bare TiN(100), reaction Ir(acac)3 → IrC5H7O2* + C5H7O2* + C5H7O2* (in which further bonds part too; Ir(acac)3 = tris(acetylacetonato)iridium), 1.78 nm² cell, gas at 10 Pa; transition-state theory on optB88-vdW//r2SCAN+rVV10 (remark: r2SCAN+rVV10 missed its lab check on sticking probabilities; a structure isn't fully relaxed); base-10 logarithm of the reactive sticking coefficient, 250 °C 0.0
distorted bare cubic TaN(100) surface, reaction MoO2Cl2 → MoO2Cl* + Cl* at a full inhibitor layer of bis(dimethylamino)dimethylsilane (bound by SiMe2(NMe2)2 → SiC4H12N* + C2H6N*; 1.3 per nm²), less one molecule per cell,, A = 1.54 nm² per cell; optB88-vdW//r2SCAN+rVV10 (remark: not checked against measurements; its electronic state is in doubt; the ideal slab's distortion is peculiar to this cell); transition-state energy referenced to the reactants at infinite separation -5.51 eV; surface reaction barrier starting from the adsorbed state 0.67 eV; TS energy on the inhibited surface relative to that on the uninhibited surface, each at its best site -0.44 eV
pristine Mo(110), H2 adsorbed on a full inhibitor layer of trimethoxy(phenyl)silane (bound by SiPh(OMe)3 → SiC9H13O3* + ½ H2; 1.3 per nm²), A = 1.54 nm² per cell; transition-state theory on r2SCAN+rVV10 (remark: this method missed its lab check on layers' densities and losses); Arrhenius Ea for molecular desorption at 250 °C 0.32 eV; log10 of the pre-exponential for desorption of the adsorbed molecule without reaction, in s⁻¹, at 250 °C 14.6; base-10 logarithm of the rate constant for desorption of the intact molecule in s⁻¹ at 150 °C 10.8; base-10 logarithm of the rate constant for desorption of the intact molecule in s⁻¹ at 250 °C 11.5; base-10 logarithm of the rate constant for desorption of the intact molecule in s⁻¹ at 350 °C 12.0; base-10 logarithm of the rate constant for desorption of the intact molecule in s⁻¹ at 450 °C 12.3
bare Co(0001), H2O adsorbed on a full inhibitor layer of (dimethylamino)trimethylsilane (bound by SiMe3(NMe2) → SiC5H14N* + ½ H2; 2.0 per nm²), 1.47 nm² cell; optB88-vdW//r2SCAN+rVV10 (remark: r2SCAN+rVV10 missed its lab check on layers' densities and losses); non-dissociative adsorption energy (negative if bound) -0.45 eV
pristine Ru(0001), reaction Si(OH)(OtBu)3 → Si(OH)(OtBu)2* + OtBu* (Si(OH)(OtBu)3 = tris(tert-butoxy)(hydroxy)silane) at a full inhibitor layer of butanethiol (bound by BuSH → C4H9S* + ½ H2; 5.7 per nm²), less one molecule per cell,, A = 1.57 nm² per cell; rev-vdW-DF2//r2SCAN+rVV10 (remark: not checked against measurements; from a constrained structure, not a true saddle); transition-state energy referenced to the reactants at infinite separation 6.88 eV; surface reaction barrier starting from the adsorbed state 7.54 eV; TS energy on the inhibited surface relative to that on the uninhibited surface, each at its best site 7.79 eV
(110) face of silicon in which every outermost atom carries one hydrogen atom, reaction Si3H8 → SiH2(SiH3)* + SiH3* (opening one of the surface's Si-Si bonds), A = 1.25 nm² per cell; optB88-vdW//r2SCAN+rVV10 (remark: not checked against measurements); reaction energy from the separated reactants to the adsorbed products, with the surface annealed 0.61 eV
amorphous HfO₂ with 6.7 OH/nm², 1-octanethiol adsorbed, 2.39 nm² slab cell, gas phase at 10 Pa; transition-state theory on r2SCAN+rVV10 (remark: not checked against measurements; one patch of a glass that a learned potential made); log10(equilibrium coverage) of the molecularly adsorbed species at 250 °C, as a fraction of sites and with reactions neglected -1.5
a-MoO₃ with 4.1 OH/nm² (Mo native oxide model), reaction Ru(EtCp)2 → C14H17Ru* + H* (by C-H scission, and then H2O leaves to the gas; Ru(EtCp)2 = bis(ethylcyclopentadienyl)ruthenium) at a full inhibitor layer of 3-hexyne (bound by hexyne + H* → C6H11*; 2.7 per nm²), less one molecule per cell,, 1.46 nm² slab cell, gas phase at 10 Pa; transition-state theory on rev-vdW-DF2//r2SCAN+rVV10 (remark: not checked against measurements; one patch of a glass that a learned potential made; with estimated vibrations); Arrhenius activation energy of the gaseous product's desorption step, 250 °C 0.69 eV; lg(k_des/s⁻¹) for gaseous product desorption, T = 250 °C 6.0
H/4H-SiC(0001) (one H on every first-layer Si), reaction Mo(PhEt)2 → Mo(PhEt)* + PhEt (Mo(PhEt)2 = bis(ethylbenzene)molybdenum), A = 0.98 nm² per cell; optB88-vdW//r2SCAN+rVV10 (remark: not checked against measurements; a structure isn't fully relaxed; on the hexagonally stacked one of this polytype's two terraces; the gaseous product is hardly bound there); final-state energy with products adsorbed, relative to reactants at infinite separation 0.80 eV
amorphous SiO₂ with 4.1 OH/nm², MoO2Cl2 adsorbed on a full inhibitor layer of phenylphosphonic acid (bound by PhPO3H2 + OH* → PC6H6O3* + H2O; 3.4 per nm²), A = 1.45 nm² per cell; transition-state theory on optB88-vdW//r2SCAN+rVV10 (remark: not checked against measurements; one patch of a glass that a learned potential made; the slab has a lower form; with estimated vibrations); Arrhenius Ea for molecular desorption at 400 °C 1.07 eV; base-10 logarithm of the rate constant for desorption of the intact molecule in s⁻¹ at 250 °C 7.6; base-10 logarithm of the rate constant for desorption of the intact molecule in s⁻¹ at 400 °C 9.9; base-10 logarithm of the rate constant for desorption of the intact molecule in s⁻¹ at 550 °C 11.4
2×1 reconstruction of the Si₀.₅Ge₀.₅ (100) surface terminated with one hydrogen per dimerized atom, reaction Ge-H* + RuCp2 → Ge-Ru(C5H5)* + CpH (RuCp2 = bis(cyclopentadienyl)ruthenium), 1.22 nm² slab cell, gas phase at 10 Pa; transition-state theory on HSE06-D3(BJ)//r2SCAN+rVV10 (remark: r2SCAN+rVV10 missed its lab check on sticking probabilities; one random arrangement of the alloy; with estimated vibrations); lg(r_net / s⁻¹) per site, competing pathways excluded, T = 150 °C -18.9; lg(r_net / s⁻¹) per site, competing pathways excluded, T = 250 °C -14.4; lg(r_net / s⁻¹) per site, competing pathways excluded, T = 350 °C -11.4; lg(r_net / s⁻¹) per site, competing pathways excluded, T = 450 °C -9.2
pristine W(110), reaction AlEt3 → AlEt2* + Et* (AlEt3 = triethylaluminium) at a full inhibitor layer of aniline (bound by aniline → C6H6N* + ½ H2; 2.7 per nm²), A = 1.48 nm² per cell; rev-vdW-DF2//r2SCAN+rVV10 (remark: not checked against measurements); final-state energy with products adsorbed, relative to reactants at infinite separation 0.57 eV
bare Cu(111), reaction [C5H7N2]* + Ru(tmm)(CO)3 → [C5H7N2]Ru(tmm)(CO)2* + CO (Ru(tmm)(CO)3 = tricarbonyl(trimethylenemethane)ruthenium) at a full inhibitor layer of 1,3-dimethylimidazol-2-ylidene (bound by IMe → C5H7N2* + ½ H2; 3.4 per nm²), 1.48 nm² cell, gas at 10 Pa; transition-state theory on optB88-vdW//r2SCAN+rVV10 (remark: not checked against measurements; from a constrained structure, not a true saddle; the final products' energy is unknown; with estimated vibrations); lg(r_net / s⁻¹) per site, competing pathways excluded, T = 150 °C -43.4; lg(r_net / s⁻¹) per site, competing pathways excluded, T = 250 °C -35.4; lg(r_net / s⁻¹) per site, competing pathways excluded, T = 350 °C -29.8
Cu₂O(100) with 5.6 bridging OH per nm² (a model of copper's native oxide), carrying the product of O-H* + MoO₂Br₂ → O-MoO₂Br* + HBr, reaction MoO2Br* + H2 → MoHOBr(OH)*, A = 1.43 nm² per cell; r2SCAN+rVV10 (remark: not checked against measurements; the path was followed in a higher electronic state); final-state energy with products adsorbed, relative to reactants at infinite separation 0.17 eV
bare C54-TiSi2(001), reaction Hf(NMe2)4 → C8H23HfN4* + H* (by C-H scission; Hf(NMe2)4 = tetrakis(dimethylamido)hafnium) at a full inhibitor layer of pyridine (bound by pyridine → C5H4N* + H*; 3.8 per nm²), 1.57 nm² cell, gas at 10 Pa; transition-state theory on optB88-vdW//r2SCAN+rVV10 (remark: not checked against measurements; the slab has a lower form; with estimated vibrations); log k (base 10, k in s⁻¹) for the surface reaction from the adsorbed state at 250 °C -13.5; decadic logarithm of the reverse reaction rate constant, k in s⁻¹, at 250 °C 4.9; base-10 logarithm of the reactive sticking coefficient, 250 °C -24.7
amorphous Al2O3 with 7.2 OH per nm², reaction C4H7O2* + H2 → nPrCOOH + H* at a full inhibitor layer of butanoic acid (bound by nPrCOOH + OH* → C4H7O2* + H2O; 4.5 per nm²), 1.11 nm² cell; optB88-vdW//r2SCAN+rVV10 (remark: r2SCAN+rVV10 missed its lab check on layers' densities and losses; one patch of a glass that a learned potential made; the reference surface relaxed to a lower form; the slab has a lower form); final-state energy with products adsorbed, relative to reactants at infinite separation 1.28 eV; reaction energy to the fully separated products, referenced to the separated reactants 2.32 eV; by-product desorption energy 1.04 eV
bare CoSi₂(111) with the surface stacking sequence Si/Co/Si, reaction [C4H9S]* + HfCl4 → Cl* + [C4H9S]HfCl3 at a full inhibitor layer of butanethiol (bound by BuSH → C4H9S* + H*; 3.6 per nm²), less one molecule per cell,, A = 1.10 nm² per cell; optB88-vdW//r2SCAN+rVV10 (remark: not checked against measurements); transition-state energy referenced to the reactants at infinite separation -0.33 eV; surface reaction barrier starting from the adsorbed state 0.49 eV; final-state energy with products adsorbed, relative to reactants at infinite separation -0.40 eV; reaction energy to the fully separated products, referenced to the separated reactants 1.11 eV
amorphous Si₃N₄ with surface densities of 4.3 NH₂ and 4.3 NH per nm², reaction N-H* + Ni(dmap)2 → N-Ni(dmap)* + Hdmap (Ni(dmap)2 = bis(1-dimethylamino-2-propoxo)nickel), A = 2.33 nm² per cell; ωB97M-V//r2SCAN+rVV10 (remark: not checked against measurements; its edge-sharing tetrahedra may be unusually reactive; one patch of a glass that a learned potential made; the slab has a lower form); net reaction energy with reactants and products at infinite separation and the surface annealed 0.57 eV
OH-terminated a-WO₃ (4.1 OH/nm²) as a model for tungsten native oxide, reaction MoCl5 → MoCl4* + Cl* at a full inhibitor layer of acetic acid (bound by AcOH + OH* → C2H3O2* + H2O; 3.4 per nm²), 1.46 nm² slab cell, gas phase at 10 Pa; transition-state theory on rev-vdW-DF2//r2SCAN+rVV10 (remark: not checked against measurements; one patch of a glass that a learned potential made; with estimated vibrations); Arrhenius activation energy at 400 °C, relative to the adsorbed state 0.52 eV; log k (base 10, k in s⁻¹) for the surface reaction from the adsorbed state at 400 °C 9.3; decadic logarithm of the reverse reaction rate constant, k in s⁻¹, at 400 °C 6.9; log10(forward TOF / s⁻¹) at 400 °C, without the back reaction 1.5
pristine Pt(111), MoO2Cl2 adsorbed on a full inhibitor layer of butylphosphonic acid (bound by BuPO3H2 → PC4H10O3* + ½ H2; 4.8 per nm²), less one molecule per cell,, A = 1.67 nm² per cell; r2SCAN+rVV10 (remark: not checked against measurements; includes a rearrangement of the surface; the reference layer relaxed to a lower form); non-dissociative adsorption energy (negative if bound) -1.79 eV